Simulation summary

| crystal | symmetry | experiment | functional | result |
|---|---|---|---|---|
| NaNbO3 (sodium niobium oxide) | R3m, rhombohedral | NaNbO3 (orthorhombic, Pbcm): density 4.55 g/cm³ | r2SCAN meta-GGA | density 4.37 g/cm3; signed distance to the hull of all other phases (positive above) 23 meV per atom; atomization energy per atom 5.92 eV atom⁻¹ |
| PbGeBrF3 | P3m1, trigonal | - | r2SCAN meta-GGA | Fröhlich electron–LO-phonon coupling constant α for the conduction band 3.15; binding energy of the large electron polaron 85.3 meV; dimensionless Fröhlich parameter α (holes) 4.41; large hole polaron binding energy 122.7 meV; high-frequency dielectric constant ε∞ used in the polaron model 4.04; static dielectric constant ε0 in the Fröhlich polaron model 20.1 |
| RbKSe | P-62m | - | r2SCAN+rVV10 | static k value 13 |
| CaSnS2 | I41/amd | - | HSE06 hybrid DFT | calculated Eg 1.0 eV |
| Zr2TiN4 | R-3m | - | HSE06 hybrid DFT | calculated Eg 0.7 eV |
| RbGeCl3 (rubidium germanium chloride) | P21/m, monoclinic | - | r2SCAN meta-GGA | density 2.81 g/cm3; signed distance to the hull of all other phases (positive above) -47 meV per atom; atomization energy per atom 3.22 eV atom⁻¹ |
| ScOI (scandium oxyiodide) | Pmmn, orthorhombic | - | r2SCAN meta-GGA | ion-clamped dielectric constant (r²SCAN) 4.50 |
| KGaSe2 | C2/c | - | r2SCAN meta-GGA | high-frequency dielectric constant 4.41 |